Calculated properties

Σ7(123) Mo GB whose interstitial site 1 is occupied by S / LDA (SIESTA, on a learned potential's structure, single-ζ) / specific grain boundary resistance 0.9079 fΩ m²
S-decorated Σ9(221) GB of Cu (interstitial position 1) / LDA (SIESTA, on a learned potential's structure, single-ζ) / specific grain boundary resistance 0.7485 fΩ m²
Ru (10-13) GB with a vacancy at the compressed site / LDA (SIESTA, on a learned potential's structure, single-ζ) / specific grain boundary resistance 0.5545 fΩ m²
clean Σ9(114) boundary in copper / r²SCAN (our DFT code, on a learned potential's structure) / specific grain boundary resistance 0.1171 fΩ m²
Σ3(112) grain boundary in Mo with C at interstitial site 1 / LDA (SIESTA, on a learned potential's structure, basis: double-ζ polarised, mesh ang: 32, reach ang: 12, transmission mesh ang: 130) / specific grain boundary resistance 0.9247 fΩ m²
Cu Σ5(310) grain boundary with C at interstitial site 1 / r²SCAN (our DFT code, on a learned potential's structure) / specific grain boundary resistance 0.6202 fΩ m²
Σ17(410) copper grain boundary with sulfur in interstice 1 and oxygen replacing the host atom at the compact site / LDA (SIESTA, on a learned potential's structure, single-ζ) / specific grain boundary resistance 1.499 fΩ m²
a Σ13(510) grain boundary in Mo with O in hole 1 / LDA (SIESTA, unrelaxed, basis: double-ζ polarised, transmission mesh ang: 130) / specific grain boundary resistance 0.7035 fΩ m²